Computed values

Compound	Theory	Remark	Thermochemical threshold at 0 K [eV]
gas-phase electron–SbO2 collision process yielding the SbO⁺ fragment ion, a neutral O atom and 2 free electrons	r2SCAN-D4//ωB97X-D3(BJ)	not checked against measurements	11.48
dissociative (e,2e) reaction of gas-phase PtBr leading to Br⁺ and atomic Pt	B2GP-PLYP-D3(BJ)//ωB97X-D3(BJ)	not checked against measurements; includes a large, rough spin-orbit shift; a ground state's spin is unsure	14.53
gas-phase ion-pair formation e⁻ + CuCl(NMe3) → CuCl⁻ + NMe3⁺ + e⁻	PBE0-D3(BJ)//ωB97X-D3(BJ)	not checked against measurements	8.02
gas-phase dissociative ionization e⁻ + Sc(MeCp) → Sc + MeCp⁺ + 2 e⁻	r2SCAN-D4//ωB97X-D3(BJ)	not checked against measurements; a ground state's spin is unsure	11.68
gas-phase dissociative ionization e⁻ + AsH2(NHMe) → AsH2 + NHMe⁺ (rearranged) + 2 e⁻	B2GP-PLYP-D3(BJ)//ωB97X-D3(BJ)	not checked against measurements	8.45
dissociative electron attachment to gas-phase SiFBr yielding Br⁻ and SiF	B2GP-PLYP-D3(BJ)//ωB97X-D3(BJ)	not checked against measurements	0.63
RuClBr2 + Cl⁺ + 2e⁻ channel in the electron ionization of gas-phase RuCl2Br2	r2SCAN-D4//ωB97X-D3(BJ)	not checked against measurements	15.68
gas-phase ion-pair formation e⁻ + Zr(MeCp)2Me(OMe) → Zr(MeCp)Me(OMe)⁺ + MeCp⁻ + e⁻	B2GP-PLYP-D3(BJ)//ωB97X-D3(BJ)	not checked against measurements	8.18
O-loss channel forming ReOF2⁻ in DEA to gaseous ReO2F2	B2GP-PLYP-D3(BJ)//ωB97X-D3(BJ)	not checked against measurements; a ground state's spin is unsure	4.28
the gas-phase ion-pair formation e⁻ + AsH(NHMe)2 → As(NHMe)2⁺ + H⁻ + e⁻	CCSD(T)//ωB97X-D3(BJ)	not checked against measurements	8.09
electron-induced dipolar dissociation of gaseous Bi(SH)2 into Bi(SH)⁺ and SH⁻	CCSD(T)//ωB97X-D3(BJ)	not checked against measurements	7.40
reaction CoI(g) + e⁻ → Co⁺(g) + I⁻(g) + e⁻	r2SCAN-D4//ωB97X-D3(BJ)	not checked against measurements	7.77